DFT results

Cu3MgTe4 (#215) / DFT (r2SCAN) / colour CIELAB (L*): 57 / colour CIELAB (a*): 41 / colour CIELAB (b*): 38 / colour CIELAB (C*): 56
LaSc2Pd4Zn (#166) / DFT (r2SCAN) / colour CIELAB (L*): 73 / colour CIELAB (a*): 7 / colour CIELAB (b*): 3 / colour CIELAB (C*): 7
Nb2Co2Au (P4/mbm) / DFT (r2SCAN) / colour CIELAB (L*): 79 / colour CIELAB (a*): 0.00 / colour CIELAB (b*): -2 / colour CIELAB (C*): 2
CrSbSe2 (#166) / DFT (r2SCAN) / colour CIELAB (L*): 74 / colour CIELAB (a*): 0.00 / colour CIELAB (b*): 5 / colour CIELAB (C*): 5
La8SnBi3Te4 (R-3m) / r2SCAN+rVV10 / colour CIELAB (L*): 65 / colour CIELAB (a*): -1 / colour CIELAB (b*): 0.00 / colour CIELAB (C*): 2
Ti3NbN (C2/m) / DFT (r2SCAN) / colour CIELAB (L*): 79 / colour CIELAB (a*): 1 / colour CIELAB (b*): 3 / colour CIELAB (C*): 4
CaGaSi (#194) / DFT (r2SCAN) / colour CIELAB (L*): 71 / colour CIELAB (a*): -5 / colour CIELAB (b*): -2 / colour CIELAB (C*): 5
Ca2Pt6Si3 (#189) / DFT (r2SCAN) / colour CIELAB (L*): 76 / colour CIELAB (a*): 4 / colour CIELAB (b*): 0.00 / colour CIELAB (C*): 4
Nb3Ag (#65) / DFT (r2SCAN) / colour CIELAB (L*): 84 / colour CIELAB (a*): -1 / colour CIELAB (b*): 6 / colour CIELAB (C*): 6
ZrCuSi2 (#129) / DFT (r2SCAN) / colour CIELAB (L*): 77 / colour CIELAB (a*): 0.00 / colour CIELAB (b*): 2 / colour CIELAB (C*): 2
La3RhGa (#12) / DFT (r2SCAN) / colour CIELAB (L*): 80 / colour CIELAB (a*): -2 / colour CIELAB (b*): 5 / colour CIELAB (C*): 5
La2YSe3 (P-3m1) / r2SCAN+rVV10 / colour CIELAB (L*): 66 / colour CIELAB (a*): 3 / colour CIELAB (b*): 28 / colour CIELAB (C*): 29
CaLaY2Te4 (#10) / r2SCAN+rVV10 / colour CIELAB (L*): 42 / colour CIELAB (a*): 19 / colour CIELAB (b*): -7 / colour CIELAB (C*): 21
Rh2AlSi (#63) / DFT (r2SCAN) / colour CIELAB (L*): 69 / colour CIELAB (a*): -3 / colour CIELAB (b*): -2 / colour CIELAB (C*): 4
RaMgSi (#129) / DFT (r2SCAN) / colour CIELAB (L*): 76 / colour CIELAB (a*): -2 / colour CIELAB (b*): 2 / colour CIELAB (C*): 2
YRhIr2B2 (#65) / DFT (r2SCAN) / colour CIELAB (L*): 79 / colour CIELAB (a*): 1 / colour CIELAB (b*): 7 / colour CIELAB (C*): 7
La2PtZnIn (#11) / DFT (r2SCAN) / colour CIELAB (L*): 79 / colour CIELAB (a*): -3 / colour CIELAB (b*): 7 / colour CIELAB (C*): 7
Sr2Au2Zn (#71) / DFT (r2SCAN) / colour CIELAB (L*): 85 / colour CIELAB (a*): 1 / colour CIELAB (b*): 9 / colour CIELAB (C*): 10
Mg2RhAg (#123) / DFT (r2SCAN) / colour CIELAB (L*): 85 / colour CIELAB (a*): 1 / colour CIELAB (b*): 17 / colour CIELAB (C*): 17
La4CoBiSb (#63) / r2SCAN+rVV10 / colour CIELAB (L*): 70 / colour CIELAB (a*): 2 / colour CIELAB (b*): -1 / colour CIELAB (C*): 2
Ca2AgIn (#225) / DFT (r2SCAN) / colour CIELAB (L*): 67 / colour CIELAB (a*): 5 / colour CIELAB (b*): -17 / colour CIELAB (C*): 18
TbAs (#225) / DFT (r2SCAN) / colour CIELAB (L*): 66 / colour CIELAB (a*): 2 / colour CIELAB (b*): 0.00 / colour CIELAB (C*): 2
Y4GeTe4 (#12) / r2SCAN+rVV10 / colour CIELAB (L*): 66 / colour CIELAB (a*): 1 / colour CIELAB (b*): 2 / colour CIELAB (C*): 2
Mg3RhIn2 (#65) / DFT (r2SCAN) / colour CIELAB (L*): 86 / colour CIELAB (a*): 4 / colour CIELAB (b*): 4 / colour CIELAB (C*): 5